First-principles data

[HSE06 on r2SCAN geometries] glassy InGaZnO₄, O atom (neighbours Ga at 1.82 Å (which has 4 O), Zn at 1.95 Å (4 O), Zn at 1.97 Å (4 O); 5.86 Å from the defect) at an O vacancy (charge +1; the missing O was bonded to 2 Ga and 1 Zn; nearest metals Ga at 1.1 Å, Zn at 2.1 Å, Ga at 2.8 Å, Ga at 3.0 Å and Ga at 3.2 Å) (remark: a learned potential made the glass; this form is never the stable one in HSE06): site-projected s spin magnetisation (PAW sphere) = 0.006 electrons, atomic p spin population (PAW sphere) = 0.038 electrons